First-principles data

The etch step (*Si)Si(OH)3 + HF(g) → *SiH + SiF(OH)3(g) (HF breaking the last Si-Si back bond; once the site has reacted with 2 H2O) on Si(111) with one H on each top Si atom (surface area of 1.15 nm² per cell) was studied in transition-state theory on r²SCAN+rVV10 (remark: this method missed its lab check on barriers), where its log10(rate/s⁻¹) per free site, from the gas at 1 Torr and 25 °C equals -14.2, its log10(rate/s⁻¹) per free site, from the gas at 1 Torr and 250 °C equals -7.1, its log10(rate/s⁻¹) per free site, from the gas at 1 Torr and 600 °C equals -3.3, its log10 of the rate constant (s⁻¹) from the adsorbed state at 25 °C equals -12.6, its log10 of the rate constant (s⁻¹) from the adsorbed state at 250 °C equals -1.9 and its log10 of the rate constant (s⁻¹) from the adsorbed state at 600 °C equals 3.7. The etch step (*Si)2GeCl2 + HCl(g) → (*Si)GeCl3 + *SiH (HCl breaking the Ge-Si back bond; once the site has reacted with 1 Cl2) on Si0.5Ge0.5(100)-(2×1) with its dimer atoms each bearing one Cl (initial Ge site coordination: 2 Cl at 2.14/2.24 Å + 2 Si at 2.37/2.46 Å, A_cell = 1.22 nm²) was studied in transition-state theory on r²SCAN+rVV10 (remark: this method missed its lab check on barriers; includes the strain of a crowded layer; one random arrangement of the alloy), where its log10(rate/s⁻¹) per free site, from the gas at 1 Torr and 25 °C equals -18.4, its log10(rate/s⁻¹) per free site, from the gas at 1 Torr and 250 °C equals -9.0, its log10(rate/s⁻¹) per free site, from the gas at 1 Torr and 600 °C equals -3.9, its log10 of the rate constant (s⁻¹) from the adsorbed state at 25 °C equals -12.4 and its log10 of the rate constant (s⁻¹) from the adsorbed state at 250 °C equals -2.0.